{"formula": "CuNi3Al4", "sg": "Im-3m", "xc": "LDA", "remark": "doubtful: it includes the strain energy of another functional's geometry", "excess enthalpy over a mechanical mixture of Pm-3m NiAl and Pm-3m CuAl [meV atom⁻¹]": -22.89}